formula & symmetry & system & theory & remark & result & experiment \\
\hline
In3 Pd2 & P63/mmc & - & HSE06 & - & volume per atom 21.4 A^3/atom & - \\
ordered CaBiO2I0.25Br0.75 & Cm & - & SCAN0 & - & theoretical band gap 5.10 eV & - \\
H2 O4 U1 & Cmce & +3% biaxial strain parallel to (100) & PBEsol & - & lowest zone-center optical phonon frequency (negative if imaginary) 49.56 cm-1; mean high-frequency relative permittivity 4.151; zero-frequency electronic refractive index (directional average) 2.037 & unstrained H2 O4 U1 (β, Pbca): refractive index = 1.735 (at 589 nm, least principal value) \\
Ag3 K1 Rb2 Sb2 & R-3m & - & PET-OMat-S (machine-learned potential) & - & E_f -0.32 eV atom⁻¹ & - \\
Hf1 S3 Se3 Sn1 Zr1 & Cm & cell parameters taken from HfZrTiS3Se3 & rev-vdW-DF2 & - & median optical excitation energy 2.929 eV & - \\
Ca2 O6 Sn1 Zr1 & Pmm2 & - & r²SCAN+rVV10 & doubtful: it includes the strain energy of another functional's geometry & E_f -2.97 eV atom⁻¹ & - \\
TaTi2 & Fd-3m & - & MS-B86bl & - & net magnetic moment μ 0.70 μB/atom & - \\
Sc6PtTe2 & P-62m & - & HSE06 & doubtful: it includes the strain energy of another functional's geometry & E_f -0.99 eV atom⁻¹ & - \\
Cu1 Pd2 Sn1 & P4/mmm & - & HSEsol & - & bulk modulus K 167 GPa & - \\
Ba1 Pd1 S2 & Cmcm & -1% biaxial strain parallel to (001) & PBEsol & doubtful: the gap is so narrow that the bands may be inverted & harmonic mean of the directional hole effective masses 1.037 m0 & - \\
Cr1 N4 Ta1 V2 & R3m & - & PBEsol & doubtful & theoretical band gap 0.00 eV & - \\
Co1 Ir1 La1 & Imma & at a pressure of 10 GPa & r²SCAN+SOC & - & mean density of states in a window of roughly ±0.2 eV centred on EF 0.853 states/eV per atom & - \\